Computed values

rev-vdW-DF2//r²SCAN+rVV10 gives a reconstruction of the F-bearing fluorinated (-111) facet of m-ZrO2, with 1.5 O removed per nm² and 2 F put in place of each (1.33 nm² surface cell) (remark: a rebuilt layer, which a real surface needn't reach) a shift of the vacuum level from the unmodified surface (against the potential deep in the slab) of -0.45 eV.

RPBE//r²SCAN+rVV10 gives mixed H/F-terminated Si(100)-(2×1), made from the one-H-per-dimer-atom surface by replacing 1.7 H per nm² with F (1.18 nm² surface cell) (remark: r2SCAN+rVV10 missed its lab check on level shifts) a shift of the vacuum level from the unmodified surface (against the potential deep in the slab) of 0.36 eV.

RPBE//r²SCAN+rVV10 predicts that β-Si3N4(10-10) with 3.0 × 10¹⁴ Cl atoms/cm² adsorbed on the previously clean surface (1.32 nm² surface cell) (remark: a rebuilt layer, which a real surface needn't reach) has a shift of the vacuum level from the unmodified surface (against the potential deep in the slab) of -0.02 eV.

r²SCAN+rVV10 gives Al2O3 (amorphous, initially bare) after HF adsorption to a surface coverage of 2.7 per square nanometer (1.11 nm² surface cell) (remark: a rebuilt layer, which a real surface needn't reach; one patch of a glass that a learned potential made) a shift of the vacuum level from the unmodified surface (against the potential deep in the slab) of 0.63 eV.

HSE06//r²SCAN+rVV10 gives initially bare α-quartz SiO2(0001), closed by siloxane bridges, after adsorbing 3.5 HF per nm² (1.44 nm² cell) (remark: a rebuilt layer, which a real surface needn't reach) a shift of the vacuum level from the unmodified surface (against the potential deep in the slab) of -0.35 eV.

RPBE//r²SCAN+rVV10 gives a rearranged form of amorphous HfO2 with F, after replacing 2.5 O per nm² by 2 F each (1.20 nm² cell) (remark: a rebuilt layer, which a real surface needn't reach; one patch of a glass that a learned potential made; the slab may be too thin) a shift of the vacuum level from the unmodified surface (against the potential deep in the slab) of 0.41 eV.

rev-vdW-DF2//r²SCAN+rVV10 predicts that initially bare wurtzite ZnO(10-10), after adsorbing 4.5 H per nm² (1.34 nm² cell) has a shift of the vacuum level from the unmodified surface (against the potential deep in the slab) of -0.74 eV.

HSE06//r²SCAN+rVV10 gives initially bare Si0.5Ge0.5(100), with buckled dimers (p(2×2)), after adsorbing 1.6 HF per nm² (1.23 nm² cell) (remark: one random arrangement of the alloy; r2SCAN+rVV10 missed its lab check on level shifts) a shift of the vacuum level from the unmodified surface (against the potential deep in the slab) of 0.37 eV.

HSE06//r²SCAN+rVV10 predicts that initially bare rutile TiO2(110), after replacing 3.5 O per nm² by 2 F each (1.15 nm² cell) (remark: sensitive to the slab's thickness) has a shift of the vacuum level from the unmodified surface (against the potential deep in the slab) of 1.26 eV.

r²SCAN+rVV10 predicts that Cl-substituted hydroxylated β-Ga2O3(010) (0.7 OH/nm² replaced, out of 5.8 terminal and 5.8 bridging OH/nm²) (1.37 nm² surface cell) has a shift of the vacuum level from the unmodified surface (against the potential deep in the slab) of 0.32 eV.

rev-vdW-DF2//r²SCAN+rVV10 predicts that AlN(10-10), with one NH2 on each top Al and one H on each top N, after adsorbing 1.1 HCl per nm² (0.93 nm² surface cell) has a shift of the vacuum level from the unmodified surface (against the potential deep in the slab) of 0.44 eV.

rev-vdW-DF2//r²SCAN+rVV10 gives monolayer MoS2, after adsorbing 5.7 H per nm² (1.40 nm² cell) (remark: this coverage is unstable against its neighbours, or a lower structure was missed) a shift of the vacuum level from the unmodified surface (against the potential deep in the slab) of -0.35 eV.